crystal; symmetry; system; functional; computed band gap [eV]; lab value
CuPN2; I-42d; -; TASK; 2.38; -
LiPo4Te3; Pbam; spin polarization neglected; r2SCAN+rVV10; 0.00; -
Zn4Si10O23F2; P1; -; DFT-r2SCAN; 4.46; -
FeSe; I-4m2; -; r2SCANh; 2.05; -
Ba2Si5N8; Pmn21; -; DFT-HSE06; 4.13; optical gap 3.98 eV (approximate)
AlC3NSi3; P3m1; -; DFT-HSE06; 3.56; -
KN3O10Ti; P21; -; DFT-HSE06; 4.52; -
Ba3Hf4O21Ta4; P3c1; -; DFT-HSE06; 4.78; -